Computed values

HSE run on Ga vacancy near the Al2O3/In0.5Ga0.5As(001) (As-terminated) interface, d = 8.3 Å from interface 1 on the In0.5Ga0.5As side, upper In0.5Ga0.5As (001) face with As termination contacting Al2O3, 4×As coordination (remark: one site in one model; one charge is only metastable; the defect moves or rebonds away from this site; not converged with the cell's size; this method missed its lab check; includes rebonding) finished: configuration coordinate displacement ΔQ for the +1/-3 transition = 23.9 amu^½ Å
r²SCAN+rVV10 with HSE06 band edges run on MgZnSe2 (space group P-4m2), Pb on Zn's site, an ordered alloy, in the growth that favours it most, with chemical potentials relative to the elements of 0 eV for Pb and -0.33 eV for Zn (remark: not checked against measurements) finished: charge-state +2 formation energy (E_F at the VB maximum) = -0.39 eV, charge-state +1 formation energy (E_F at the VB maximum) = 0.04 eV, charge-state 0 formation energy (E_F at the VB maximum) = 1.08 eV, formation energy ΔE_f with the Fermi level at the center of the bandgap = 1.08 eV
r²SCAN+rVV10 run on polar Pca2₁ phase of HfO2 with 6.25 cat.% Ca and 12.5 cat.% Ta, 0 GPa, Hf26Ta4Ca2O64 quasirandom supercell, single configuration, single domain, 1-axis on the long axis, 3-axis on the polarization vector as defined from cubic fluorite (remark: not checked against measurements; the atoms moved further after the cell was relaxed, which leaves some stress) finished: elastic stiffness C44 = 92 GPa, elastic stiffness C55 = 91 GPa, elastic stiffness C66 = 133 GPa
HSE06 on r²SCAN geometries run on amorphous GaZnO_x (Ga/Zn = 5/1), O atom (bonded to 1 Ga and 2 Zn; 2.47 Å from the defect) at interstitial H (charge -1; as H on metal; nearest metals Ga at 1.6 Å, Zn at 2.0 Å, Ga at 3.1 Å, Zn at 3.1 Å and Zn at 3.2 Å) (remark: such values missed their lab check; a learned potential made the glass; usually not the lowest form at this charge; includes a lasting rearrangement of the glass) finished: C_Q(¹⁷O) = 5.54 MHz
r²SCAN on HSE06 geometries run on w-AlN, Cr at the Al position, charge -2, spin 5/2, about C3v symmetry, nucleus: Cr with 4 N at 2.13 to 2.15 Å, part of the defect and with the most spin (remark: transition-metal guests' couplings missed their lab check; the orbital term is left out, and may be large; in a test radical the isotropic part was over 25% off the all-electron value) finished: ⁵³Cr isotropic hyperfine parameter a = 12.4 MHz, anisotropic hyperfine constant b of ⁵³Cr (A∥ = a + 2b) = -0.09 MHz
optB88-vdW//rev-vdW-DF2 run on Cu(CH3N(CH2)CH2CH(CH3)O)(dmap) adsorbed on Al/Cu-terminated θ-CuAl2(101), dmap: 1-dimethylamino-2-propoxide (remark: the same calculation in rev-vdW-DF2 missed its lab check; the surface itself rearranges; some starts fell apart, so it may be short-lived) finished: formation energy E_f with respect to solid copper and gaseous CH4, NH3, H2O and H2 = 6.42 eV
HSE06-D3//r²SCAN+rVV10 run on hexafluorobutadiene adsorbed on fluorinated anatase TiO2(101), with 5.2 terminal F and 5.2 bridging F per nm², coverage 0.86 × 10¹⁴ cm⁻², molecular state (remark: not checked against measurements; the gap nearly closes, so it's sensitive to the cell and method) finished: E_slab+ads − E_slab − E_ads,free = -0.37 eV
G0W0@ωB97X-D3(BJ)//ωB97X-D3(BJ) run on gaseous Mg(O2CH), name: (formato)magnesium (remark: not checked against measurements) finished: E_B of occupied level 1 (numbered from the HOMO, degenerate levels grouped) = 7.3 eV, E_B of occupied level 2 (numbered from the HOMO, degenerate levels grouped) = 11.7 eV, E_B of occupied level 3 (numbered from the HOMO, degenerate levels grouped) = 12.5 eV, E_B of occupied level 4 (numbered from the HOMO, degenerate levels grouped) = 15.5 eV, E_B of occupied level 5 (numbered from the HOMO, degenerate levels grouped) = 16.3 eV, E_B of occupied level 6 (numbered from the HOMO, degenerate levels grouped) = 17.1 eV